DFT results

Q: What does DFT-PBEsol give for BaTiO3 (Amm2) (-1.5% uniaxial strain along [010])?
A: The maximum distance from O to its first-shell neighbors is 1.997 Å and the average Poisson strain is 0.207 %.

Q: What does DFT-r2SCAN give for HfZrO4 (No. 59)?
A: The maximum distance from O to its first-shell neighbors is 2.070 Å.

Q: What does DFT-PBE give for InAl3O6 (Cm) (-0.5% biaxial strain in the (001) plane)?
A: The maximum distance from O to its first-shell neighbors is 2.199 Å and the ε_⊥ (normal to the (001) plane) is 0.276 %.

Q: What does DFT-r2SCAN give for Ta2O5 (No. 8) ([100]–[010] shear strain: +1.5%) (remark: doubtful: the result may have an error that comes from the set-up or the analysis)?
A: The maximum distance from O to its first-shell neighbors is 2.445 Å.

Task: estimate the DFT-r2SCAN result for ZrSi2O6 (No. 21) (external pressure of 1.5 GPa).
Answer: maximum distance from O to its first-shell neighbors 1.613 Å and volume change -1.416 %

Task: estimate the DFT-PBEsol result for Ba2SrTi3O9 (No. 65) ((001) in-plane biaxial strain of +1.5%).
Answer: maximum distance from O to its first-shell neighbors 2.029 Å and ε_⊥ (normal to the (001) plane) -0.964 %

Task: estimate the DFT-PBEsol result for HfZrTi2O8 (No. 6) (under uniaxial strain of +3% in the [010] direction).
Answer: maximum distance from O to its first-shell neighbors 2.325 Å and average Poisson strain -0.613 %

Q: What does DFT-PBE give for GaAlO3 (Cm) (-1% biaxial strain in the (001) plane)?
A: The maximum distance from O to its first-shell neighbors is 2.060 Å and the ε_⊥ (normal to the (001) plane) is 0.578 %.